How well do first-principles methods describe Li2CO3 (C2/c)?

### Density
| source | value | notes |
|---|---|---|
| DFT (PBE) | 2.261 g/cm³ | calculated |
| experiment | 2.1 g/cm³ | zabuyelite, single crystal, calculated from X-ray cell |